First-principles data

Zr2WGe2 (space group P4/mbm), (100) surface, 13.6 Å film by PBEsol => WF 3.98 eV
rubidium zinc phosphide RbZn4P3 (space group R-3m), neutral P vacancy (V_P) (4-fold site), 32-atom host supercell by HSE06 => calculated maximum bandgap in the neighbourhood of the Fermi energy 0.245 eV, calculated HOMO-LUMO energy gap ΔEHL 0.000 eV
TiNbMo4Ru2 intermetallic (space group R-3m), (11-20)-oriented surface, 11.0 Å thick film by r2SCAN => avg. NN distance rNN 2.620 angstrom, film thickness measured between the outermost atomic centers 8.976 angstrom, minimum atomic pair distance r_min 2.543 angstrom
lithium zirconium selenide LiZrSe2 (space group P-3m1) by HSE06 (remark: doubtful: it includes the strain energy of another functional's geometry) => formation enthalpy -1.51 eV per atom
Pb6S5Te (space group P2/m), (110)-oriented surface, 7.3 Å thick film by PBEsol => conduction band minimum below the vacuum level 4.13 eV
SnGe2SiO8 (space group Cmmm), neutral Ge vacancy (V_Ge), 24-atom host supercell by PBEsol => calculated maximum bandgap in the neighbourhood of the Fermi energy 1.927 eV, calculated HOMO-LUMO energy gap ΔEHL 0.000 eV
Zr2N2O (space group I4/mmm), (100)-oriented surface, 12.0 Å thick film by HSE06 => avg. NN distance rNN 2.013 angstrom, film thickness measured between the outermost atomic centers 9.964 angstrom, minimum atomic pair distance r_min 1.951 angstrom
calcium yttrium copper germanide Ca2YCu4Ge4 (space group C2/m), Ca-site Sr (Sr_Ca), on 1 of 6 sublattice sites by SOGGA11 (remark: doubtful: it includes the strain energy of another functional's geometry) => substitution energy 0.56 eV